Compound & Case & Theory & Remark & Intrinsic-atomic-orbital (IAO) charge of Si (ground state) [e] \\
\hline
SiO$_{2}$/Si(001) (model 3) & Si atom (bonded to 1 F at 1.61 Å and 3 Si at 2.31 to 2.37 Å; bonded to the added F; 0.9 Å into the Si from the interface) at a Si dangling bond (backed by three Si, a centre of the Pb family) with added F (charge 0; 0.5 Å into the Si from the interface) in a stack & HSE06 & one small model of the interface & 0.58 \\